{"formula": "SrFe2PAs", "sg": "I4mm", "case": "Sn substituting for As, 1 in 5", "xc": "DFT-r2SCAN", "density of states within about 0.4 eV of the Fermi level [states/eV per atom]": 0.658}
{"formula": "IrSn2 intermetallic", "sg": "No. 225", "case": "Mn_Sn, 1 in 16", "xc": "HSE12", "density of states within about 0.4 eV of the Fermi level [states/eV per atom]": 0.365, "spin polarisation near the Fermi level [%]": 5.82, "net spin moment of the cell [μB]": 3.999, "largest spin moment on one atom [μB]": 4.513}
{"formula": "Zr3CoPtNiAl3", "sg": "No. 143", "case": "O_i^{0}, 27-atom cell", "xc": "r2SCAN+rVV10", "density of states within about 0.4 eV of the Fermi level [states/eV per atom]": 0.456}
{"formula": "Fe5Pt6Ni", "sg": "Cmmm", "case": "neutral Fe vacancy (site 2 of 3), 36-atom cell", "xc": "DFT-HSE06", "density of states within about 0.4 eV of the Fermi level [states/eV per atom]": 0.276, "spin polarisation near the Fermi level [%]": -26.84, "net spin moment of the cell [μB]": 58.57, "largest spin moment on one atom [μB]": 3.706}
{"formula": "Mo9Pt2Ag intermetallic", "sg": "No. 10", "xc": "DFT-HSE06", "density of states within about 0.4 eV of the Fermi level [states/eV per atom]": 0.597}
{"formula": "Pt3CuAl2 intermetallic", "sg": "No. 123", "case": "Ag_Cu, 1 in 4", "xc": "DFT (LDA)", "density of states within about 0.4 eV of the Fermi level [states/eV per atom]": 0.311}
{"formula": "ScHfZr2N (scandium hafnium zirconium nitride)", "sg": "No. 10", "xc": "DFT-HSE06", "density of states within about 0.4 eV of the Fermi level [states/eV per atom]": 0.697}
{"formula": "palladium silicide", "sg": "No. 225", "xc": "revTPSS", "density of states within about 0.4 eV of the Fermi level [states/eV per atom]": 0.481}
{"formula": "Sr5Mg4Zn", "sg": "P4/mmm", "case": "Ga substituting for Zn, 1 in 4", "xc": "DFT-PBEsol", "density of states within about 0.4 eV of the Fermi level [states/eV per atom]": 0.829}
{"formula": "TaNb7P8", "sg": "Cmm2", "xc": "DFT-r2SCAN", "density of states within about 0.4 eV of the Fermi level [states/eV per atom]": 0.211}
{"formula": "Ca5Al4 intermetallic", "sg": "No. 12", "case": "Sn_Al (next to 1 Al), 1 in 16", "xc": "DFT-r2SCAN", "density of states within about 0.4 eV of the Fermi level [states/eV per atom]": 0.642}
{"formula": "Ba2IrGa intermetallic", "sg": "No. 160", "xc": "DFT-r2SCAN", "density of states within about 0.4 eV of the Fermi level [states/eV per atom]": 0.900}
{"formula": "BaMgPb intermetallic", "sg": "No. 129", "xc": "HSE12", "density of states within about 0.4 eV of the Fermi level [states/eV per atom]": 0.091}
{"formula": "HfV3Al2C2 (hafnium vanadium aluminum carbide)", "sg": "No. 156", "case": "Vac_V^{0} (site 3 of 3), 32-atom cell", "xc": "DFT-PBEsol", "density of states within about 0.4 eV of the Fermi level [states/eV per atom]": 0.528}
{"formula": "PdSnS4 (palladium tin sulfide)", "sg": "No. 10", "case": "Ag_Pd, 12.5% Ag", "xc": "rVV10", "density of states within about 0.4 eV of the Fermi level [states/eV per atom]": 0.217}
{"formula": "SnSi6CGe6", "sg": "No. 1", "case": "V_Si^{0} (site 3 of 6), 28-atom cell", "xc": "DFT-r2SCAN", "density of states within about 0.4 eV of the Fermi level [states/eV per atom]": 0.190}
{"formula": "HfSnSe2Te2", "sg": "No. 156", "case": "Cl_Te (next to 3 Sn), 1 in 8", "xc": "mBEEF", "density of states within about 0.4 eV of the Fermi level [states/eV per atom]": 0.219}
{"formula": "MgYAg6 intermetallic", "sg": "No. 12", "xc": "rev-vdW-DF2", "density of states within about 0.4 eV of the Fermi level [states/eV per atom]": 0.384}
{"formula": "Nb2WVS8", "sg": "Pmm2", "case": "neutral Nb vacancy (site 2 of 2), 24-atom cell", "xc": "HLE17", "remark": "doubtful: the cells may be in different spin or electronic states, so their differences needn't come from the stated change", "density of states within about 0.4 eV of the Fermi level [states/eV per atom]": 0.333, "net spin moment of the cell [μB]": 1.865}
{"formula": "V2Pt3 intermetallic", "sg": "No. 139", "xc": "MS-B86bl", "density of states within about 0.4 eV of the Fermi level [states/eV per atom]": 0.749}
{"formula": "Ni6AlTe2 (nickel aluminum telluride)", "sg": "No. 8", "case": "Al_i^{0}, 36-atom cell", "xc": "DFT-HSE06", "remark": "doubtful: a label or description may not fit the structure that was computed", "density of states within about 0.4 eV of the Fermi level [states/eV per atom]": 0.364}
{"formula": "Lu4B3C4", "sg": "No. 10", "case": "V_Lu^{0} (5-fold site), 44-atom cell", "xc": "OFR2", "density of states within about 0.4 eV of the Fermi level [states/eV per atom]": 0.234}
{"formula": "SrIrSi3 (strontium iridium silicide)", "sg": "No. 42", "xc": "rMS-RPBEl", "density of states within about 0.4 eV of the Fermi level [states/eV per atom]": 0.370}
{"formula": "SrIn4Ga3", "sg": "P4/mmm", "case": "neutral H interstitial, 32-atom cell", "xc": "DFT-r2SCAN", "density of states within about 0.4 eV of the Fermi level [states/eV per atom]": 0.316}